Ag₅Al₆ in No. 12
functional: r2SCAN
real permittivity ε′ at 633 nm: -26
Im(ε) at 633 nm: 27